Computed values

## gas-phase reaction Mo(NtBu)2(NEtMe)2 → Mo(NtBu)2(NEtMe) + NEtMe
ωB97M-V//PBE0-D3(BJ) results
remark: not checked against measurements
reaction enthalpy for bond cleavage at 298 K: 301.1 kJ mol⁻¹
free energy change ΔG for the reaction at 298 K, 1 bar: 237 kJ mol⁻¹
free energy change ΔG for the reaction at 500 K, 1 bar: 192 kJ mol⁻¹
free energy change ΔG for the reaction at 700 K, 1 bar: 147 kJ mol⁻¹

## the gas-phase reaction ZnH(NEt2) → Zn(NEt2) + H
ωB97M(2)//PBE0-D3(BJ) results
reaction enthalpy for bond cleavage at 298 K: 347.3 kJ mol⁻¹

## gas-phase reaction Al(SiH3)Cl2 → AlCl2 + SiH3
ωB97M-V//PBE0-D3(BJ) results
remark: not checked against measurements
reaction enthalpy for bond cleavage at 298 K: 299.7 kJ mol⁻¹
free energy change ΔG for the reaction at 298 K, 1 bar: 252 kJ mol⁻¹
free energy change ΔG for the reaction at 500 K, 1 bar: 219 kJ mol⁻¹
free energy change ΔG for the reaction at 700 K, 1 bar: 186 kJ mol⁻¹

## the gas-phase reaction Li(allyl) → Li + allyl
r²SCAN-D4//PBE0-D3(BJ) results
remark: not checked against measurements
reaction enthalpy for bond cleavage at 298 K: 195.6 kJ mol⁻¹

## gas-phase reaction Ir(Me-amd)(chd) → Ir(Me-amd) + chd, Me-amd: N,N'-dimethylacetamidinato, chd: 1,3-cyclohexadiene
ωB97M(2)//PBE0-D3(BJ) results
remark: not checked against measurements
reaction enthalpy for bond cleavage at 298 K: 437.8 kJ mol⁻¹

## the gas-phase reaction CFCl3 → CCl3 + F
CCSD(T)//PBE0-D3(BJ) results
reaction enthalpy for bond cleavage at 298 K: 436.0 kJ mol⁻¹

## gas-phase reaction Sn(Me-amd)2 → Sn(Me-amd) + Me-amd, Me-amd: N,N'-dimethylacetamidinato
CCSD(T)//PBE0-D3(BJ) results
remark: not checked against measurements; the program warned about an electronic state
reaction enthalpy for bond cleavage at 298 K: 320.9 kJ mol⁻¹

## gas-phase reaction BH3(NH3) → BH3 + NH3
PBE0-D3(BJ) results
remark: this method missed its lab check
reaction enthalpy for bond cleavage at 298 K: 131.4 kJ mol⁻¹
ΔS_rxn at 298 K and 1 bar: 141 J/(mol K)

## gas-phase reaction Ti(OMe)4(thf) → Ti(OMe)4 + THF, thf: tetrahydrofuran
ωB97M(2)//PBE0-D3(BJ) results
remark: not checked against measurements
reaction enthalpy for bond cleavage at 298 K: 46.2 kJ mol⁻¹

## gas-phase reaction Mn(OAc)2 → Mn(OAc) + OAc
ωB97M-V//PBE0-D3(BJ) results
remark: not checked against measurements; the functionals disagree widely
reaction enthalpy for bond cleavage at 298 K: 483.3 kJ mol⁻¹
free energy change ΔG for the reaction at 298 K, 1 bar: 426 kJ mol⁻¹
free energy change ΔG for the reaction at 500 K, 1 bar: 385 kJ mol⁻¹
free energy change ΔG for the reaction at 700 K, 1 bar: 344 kJ mol⁻¹

## gas-phase reaction HfPh(NMe2)3 → Hf(NMe2)3 + Ph
ωB97M-V//PBE0-D3(BJ) results
remark: not checked against measurements
reaction enthalpy for bond cleavage at 298 K: 388.7 kJ mol⁻¹
free energy change ΔG for the reaction at 298 K, 1 bar: 336 kJ mol⁻¹
free energy change ΔG for the reaction at 500 K, 1 bar: 298 kJ mol⁻¹
free energy change ΔG for the reaction at 700 K, 1 bar: 260 kJ mol⁻¹

## gas-phase reaction Ti(OMe)3(OEt) → Ti(OMe)3 + OEt
CCSD(T)//PBE0-D3(BJ) results
remark: not checked against measurements
reaction enthalpy for bond cleavage at 298 K: 401.7 kJ mol⁻¹

## gas-phase reaction Ti(NMe2)3(OH) → Ti(NMe2)3 + OH
PBE0-D3(BJ) results
remark: not checked against measurements
reaction enthalpy for bond cleavage at 298 K: 468.8 kJ mol⁻¹
ΔS_rxn at 298 K and 1 bar: 139 J/(mol K)

## the gas-phase reaction Cu(hfac)2(AsH3) → Cu(hfac)2 + AsH3, hfac: hexafluoroacetylacetonato
PBE0-D3(BJ) results
remark: this method missed its lab check
reaction enthalpy for bond cleavage at 298 K: 23.0 kJ mol⁻¹
ΔS_rxn at 298 K and 1 bar: 109 J/(mol K)

## gas-phase reaction SbH2(NiPr2) → SbH2 + NiPr2
r²SCAN-D4//PBE0-D3(BJ) results
remark: not checked against measurements
reaction enthalpy for bond cleavage at 298 K: 169.2 kJ mol⁻¹

## gas-phase reaction IrF4 → IrF3 + F
PBE0-D3(BJ) results
remark: not checked against measurements
reaction enthalpy for bond cleavage at 298 K: 382.1 kJ mol⁻¹
ΔS_rxn at 298 K and 1 bar: 150 J/(mol K)

## gas-phase reaction GaF3(thf) → GaF3 + THF, thf: tetrahydrofuran
r²SCAN-D4//PBE0-D3(BJ) results
remark: this method missed its lab check
reaction enthalpy for bond cleavage at 298 K: 137.7 kJ mol⁻¹

## gas-phase reaction SnCl3(OtBu) → SnCl3 + OtBu
PBE0-D3(BJ) results
remark: not checked against measurements
reaction enthalpy for bond cleavage at 298 K: 291.3 kJ mol⁻¹
ΔS_rxn at 298 K and 1 bar: 184 J/(mol K)

## gas-phase reaction ZrCp2F2 → ZrCp2F + F
ωB97M(2)//PBE0-D3(BJ) results
remark: not checked against measurements
reaction enthalpy for bond cleavage at 298 K: 576.7 kJ mol⁻¹

## the gas-phase reaction As(OiPr)3 → As(OiPr)2 + OiPr
PBE0-D3(BJ) results
remark: not checked against measurements
reaction enthalpy for bond cleavage at 298 K: 314.7 kJ mol⁻¹
ΔS_rxn at 298 K and 1 bar: 197 J/(mol K)

## gas-phase reaction SbEtCl2 → SbCl2 + Et
CCSD(T)//PBE0-D3(BJ) results
reaction enthalpy for bond cleavage at 298 K: 239.8 kJ mol⁻¹

## gas-phase reaction TaF4Cl → TaF3Cl + F
r²SCAN-D4//PBE0-D3(BJ) results
reaction enthalpy for bond cleavage at 298 K: 576.4 kJ mol⁻¹

## gas-phase reaction Rh(hfac)(chd) → Rh(chd) + hfac, chd: 1,3-cyclohexadiene, hfac: hexafluoroacetylacetonato
r²SCAN-D4//PBE0-D3(BJ) results
remark: not checked against measurements; a structure keeps a stray imaginary mode
reaction enthalpy for bond cleavage at 298 K: 499.7 kJ mol⁻¹

## gas-phase reaction Ba(acac)2 → Ba(acac) + acac, acac: acetylacetonato
ωB97M-V//PBE0-D3(BJ) results
remark: not checked against measurements
reaction enthalpy for bond cleavage at 298 K: 480.7 kJ mol⁻¹
free energy change ΔG for the reaction at 298 K, 1 bar: 424 kJ mol⁻¹
free energy change ΔG for the reaction at 500 K, 1 bar: 382 kJ mol⁻¹
free energy change ΔG for the reaction at 700 K, 1 bar: 340 kJ mol⁻¹